First-principles data

Calculations on ZnO (wurtzite), Li content 8.33% and B content 8.33% of cation sites (stress-free, one quasi-random Zn40Li4B4O48 cell, lowest unconstrained path found for polarization reversal in 48 formula units) with r2SCAN meta-GGA (remark: not checked against measurements) yield an energy barrier for polarization reversal of 57.8 meV per formula unit.

Calculations on the band of the Ru-O stretch of O bonded to four Ru (one mode per cell) at the reacting site after the step RuCp2 → Ru(C5H5)* + C5H5* on Ru(0001), with a quarter layer of O in hcp hollows (2×2) (1.0 nm² cell) with rev-vdW-DF2 (remark: another conformer than in r2SCAN+rVV10; the product may have lower forms) yield an average bond length for the stretching mode of 2.055 Å.